First-principles data

Task: estimate the PBEsol on HSE06 geometries result for Fe on Ga's site next to interstitial H in β-Ga2O3 (space group C2/m) (charge +1, spin 5/2, on the Ga site with 6 O at a mean 2.00 Å, about Cs symmetry, nucleus: Ga with 4 O at 1.83 to 1.85 Å, 3.31 Å from the atom with the most spin, mean of 2 alike) (remark: the isotropic part lacks core polarization).
Answer: A_iso(⁶⁹Ga) 10.1 MHz and anisotropic part (A∥ − a_iso)/2 of the ⁶⁹Ga hyperfine interaction 1.04 MHz

Task: estimate the DD-PBE0 on HSE06 geometries result for As on Ga's site in wurtzite GaN (space group P63mc) (charge +1, spin 1/2, about C3v symmetry, nucleus: Ga with 4 N at 1.93 to 1.99 Å, 5.17 Å from the atom with the most spin, mean of 3 alike) (remark: this charge is never the stable one; the isotropic part lacks core polarization).
Answer: A_iso(⁶⁹Ga) 31.4 MHz and anisotropic part (A∥ − a_iso)/2 of the ⁶⁹Ga hyperfine interaction 3.64 MHz

Q: What does DFT-HSE06 give for interstitial fluorine next to aluminum replacing gallium (F_i–Al_Ga) in InGaZnO4 (indium gallium zinc oxide) (space group P2/m) (Ga and Zn ordered in rows, charge +2, spin 3/2, about C1 symmetry, nucleus: Ga with 5 O at 1.89 to 2.10 Å, 4.38 Å from the atom with the most spin) (remark: the isotropic part lacks core polarization)?
A: The A_iso(⁶⁹Ga) is -32.4 MHz and the anisotropic part (A∥ − a_iso)/2 of the ⁶⁹Ga hyperfine interaction is -0.85 MHz.